HSE06-D3(BJ)//r²SCAN+rVV10 predicts that the reaction O-H* + Ta(NMe2)5 → O-Ta(NMe2)4* + HNMe2 (Ta(NMe2)5 = pentakis(dimethylamido)tantalum) at a full inhibitor layer of bis(dimethylamino)dimethylsilane (bound by SiMe2(NMe2)2 + H* → SiC4H12N* + C2H7N; 2.1 per nm²) on amorphous SiO₂ with 4.1 OH/nm² (1.45 nm² of surface per supercell) (remark: not checked against measurements; one patch of a glass that a learned potential made; the slab has a lower form) has a reaction energy with the products still adsorbed, referenced to the separated reactants of 0.32 eV and a reaction energy from the separated reactants to the separated products of 0.75 eV. optB88-vdW//r²SCAN+rVV10 gives the reaction Mo(CO)6 → Mo(CO)5* + CO* at a full inhibitor layer of hexafluoroacetylacetone (enol) (bound by Hhfac → C5HO2F6* + ½ H2; 2.6 per nm²), less one molecule per cell, on pristine Mo(110) (1.54 nm² of surface per supercell) (remark: not checked against measurements) a reaction energy with the products still adsorbed, referenced to the separated reactants of -2.76 eV. r²SCAN+rVV10 predicts that the reaction [C4H9S]* + Ru(tmm)(CO)3 → [C4H9S]Ru(tmm)(CO)2* + CO (Ru(tmm)(CO)3 = tricarbonyl(trimethylenemethane)ruthenium) at a full inhibitor layer of diethyl sulfide (bound by Et2S → C4H9S* + ½ H2; 2.7 per nm²) on bare Cu(111) (1.48 nm² cell) (remark: not checked against measurements; the separated products may be too high) has a reaction energy from the separated reactants to the separated products of 0.75 eV. optB88-vdW//rev-vdW-DF2 predicts that H atom transfer from adsorbed SiH₃Cl to the Si-terminated (112) surface of tetragonal WSi₂, leaving SiH₂Cl* (remark: not checked against measurements) has a reaction energy relative to isolated adsorbed species, without coadsorbate interactions of -1.16 eV. optB88-vdW//rev-vdW-DF2 gives the HCl(a) → Cl(a) + H(a) dissociation step on the W(110) facet (remark: not checked against measurements) a reaction energy relative to isolated adsorbed species, without coadsorbate interactions of -2.32 eV. r²SCAN+rVV10 predicts that the reaction Ru(tmm)(CO)3 → Ru(tmm)(CO)2* + CO (Ru(tmm)(CO)3 = tricarbonyl(trimethylenemethane)ruthenium) on amorphous HfO₂ with 6.7 OH/nm² (1.19 nm² of surface per supercell) (remark: not checked against measurements; one patch of a glass that a learned potential made) has a reaction energy with the products still adsorbed, referenced to the separated reactants of 0.29 eV, a reaction energy from the separated reactants to the separated products of 0.68 eV and a desorption energy of the gaseous by-product of 0.39 eV. RPBE//rev-vdW-DF2 gives EtCp* + O* → cyclo[C(CHCH₃)CHCHCHCH]* + OH* on Co(0001) (remark: not checked against measurements) a reaction energy relative to isolated adsorbed species, without coadsorbate interactions of 0.39 eV. optB88-vdW//r²SCAN+rVV10 gives the reaction Mo(MeCp)(CO)2(NO) → Mo(MeCp)(CO)(NO)* + CO* (Mo(MeCp)(CO)2(NO) = dicarbonyl(methylcyclopentadienyl)(nitrosyl)molybdenum) on pristine Ru(0001) (1.01 nm² of surface per supercell) (remark: not checked against measurements) a ΔEr for forming the adsorbed products from the non-interacting reactants, with the surface annealed of -4.56 eV. RPBE//rev-vdW-DF2 predicts that the reaction SiF(CH3)3* → SiF(CH3)2* + CH3* on Ir(111) (remark: not checked against measurements) has a reaction energy relative to isolated adsorbed species, without coadsorbate interactions of -0.42 eV. RPBE//rev-vdW-DF2 predicts that Si₂H₆* → 2 SiH₃* on the Si-terminated (112) surface of tetragonal MoSi₂ (remark: not checked against measurements) has a reaction energy relative to isolated adsorbed species, without coadsorbate interactions of -1.35 eV. RPBE//rev-vdW-DF2 predicts that the reaction Al(CH3CH(CH2)CH3)3I* → Al(CH3CH(CH2)CH3)3* + I* on Al-terminated γ-TiAl(110) (remark: this method puts whole depositions too far uphill) has a reaction energy relative to isolated adsorbed species, without coadsorbate interactions of 0.31 eV. rev-vdW-DF2 predicts that the reaction MoO(HCl)(NH2)Cl* → MoO(NH2)Cl* + HCl* on Mo/N-terminated β-Mo2N(001) (remark: this method puts whole depositions too far uphill) has a reaction energy relative to isolated adsorbed species, without coadsorbate interactions of -0.27 eV. r²SCAN+rVV10//rev-vdW-DF2 gives the elementary step Rh(cyclo[CCH₂CH₂CHCHCH₂CH₂CH])(ads) → Rh(ads) + cyclo[CCH₂CH₂CHCHCH₂CH₂CH](ads) on the Rh(211) surface (remark: this method puts whole depositions too far uphill; the slab's lower magnetic state isn't used) a reaction energy relative to isolated adsorbed species, without coadsorbate interactions of 0.15 eV. RPBE//rev-vdW-DF2 predicts that Al(N(CH₃)₂)* → Al* + N(CH₃)₂* on Al/Ni-terminated NiAl(110) (remark: this method puts whole depositions too far uphill) has a reaction energy relative to isolated adsorbed species, without coadsorbate interactions of 1.53 eV. RPBE//r²SCAN+rVV10 predicts that the reaction Sb (adatom) + Si (top layer) → Sb (top layer) + Si (adatom) (an adatom's exchange into the top layer) on bare silicon (001) wafer surface, 2×1 reconstructed (slab model with a 2.36 nm² lateral cell) (remark: not checked against measurements; a bare dimer is flat rather than buckled in some state) has a ΔEr to the product at the lowest-energy site found of -0.10 eV. RPBE//r²SCAN+rVV10 gives the reaction BH2* → BH* + H* (decomposition of an adsorbed fragment; the group's H moves to a surface Si atom that is three or more bonds from its site, and its B atom bonds to a surface Si atom that is two bonds from its site) at the two atoms of one dimer (Si-BH2 and Si-H) on otherwise bare Si(001)-(2×1) strained −1.5% in plane (slab model with a 2.29 nm² lateral cell) (remark: not checked against measurements; a state with two lone dangling bonds may have a lower, spin-polarized form; the initial surface has a lower form; the surface rearranged as it relaxed) an energy of reaction of -0.46 eV. rev-vdW-DF2 predicts that MoOI₃(a) → MoI₃(a) + O(a) on the Si-terminated (110) face of Mo₃Si (remark: this method puts whole depositions too far uphill) has a reaction energy relative to isolated adsorbed species, without coadsorbate interactions of -0.14 eV. rev-vdW-DF2//r²SCAN+rVV10 gives the reaction SiH3* + H* → SiH2* + H2(g) (elimination from an adsorbed fragment; the group's H leaves with the other site's H) at the two atoms of one dimer (Ge-SiH3 and Ge-H) on otherwise H-covered Si(001) with a (2×1) reconstruction (slab model with a 2.36 nm² lateral cell) (remark: not checked against measurements) a ΔE_rxn (separated products, best site found) of 1.07 eV. RPBE//r²SCAN+rVV10 gives the reaction PH2* → PH* + H* (decomposition of an adsorbed fragment; the group's H moves to a surface Si atom that is two bonds from its site) at two neighbouring atoms of a step's edge (Si-PH2 and bare Si) on stepped 4H-SiC(0001̄) surface with bilayer steps, H-terminated except at the reaction site (slab model with a 2.62 nm² lateral cell) (remark: not checked against measurements) an energy of reaction of -0.20 eV. r²SCAN+rVV10//rev-vdW-DF2 predicts that the reaction Ni(CH2CHCH2)(Cp)* → Ni(CH2CHCH2)* + (Cp)* on Si-terminated NiSi2(111) (remark: this method puts whole depositions too far uphill) has a reaction energy relative to isolated adsorbed species, without coadsorbate interactions of -1.28 eV. rev-vdW-DF2 gives CH₂CH* dissociation into C₂H₂* and H* on the Si-terminated C49-TiSi₂(021) surface (a < c < b) (remark: not checked against measurements) a reaction energy relative to isolated adsorbed species, without coadsorbate interactions of 0.15 eV. RPBE//rev-vdW-DF2 gives the decomposition of chemisorbed or physisorbed SiHCl₂ to surface-bound SiHCl and Cl on Co/Si-terminated CoSi₂(110) (remark: not checked against measurements) a reaction energy relative to isolated adsorbed species, without coadsorbate interactions of 0.09 eV. r²SCAN+rVV10 predicts that the reaction SiMe3Cl → C3H8ClSi* + H* (by C-H scission, with the H going to the surface's N; SiMe3Cl = chlorotrimethylsilane) on bare TiN(100) surface (1.16 nm² of surface per supercell) (remark: not checked against measurements; its electronic state is in doubt) has a reaction energy with the products still adsorbed, referenced to the separated reactants of 0.04 eV. optB88-vdW//rev-vdW-DF2 gives Ta(NH)I₂* → Ta(HI)NI* on the N-terminated ε-TaN(101̄1) surface (remark: this method puts whole depositions too far uphill) a reaction energy relative to isolated adsorbed species, without coadsorbate interactions of 1.99 eV.